DFT results

| compound | space group | system | theory | unit-cell edge length a [Å] | c-axis lattice parameter [Å] | crystal density [g/cm³] | average nearest-neighbor distance ⟨d_NN⟩ [Å] | shortest Y nearest-neighbour distance [Å] | distance from yttrium to the furthest atom in its first coordination sphere [Å] |
|---|---|---|---|---|---|---|---|---|---|
| YNi₄B | P6/mmm, No. 191 | uniaxial strain ∥ [112̄0]: +1.5% | DFT (PBEsol) | 4.919 | 6.841 | 7.677 | 2.222 | 2.819 | 3.420 |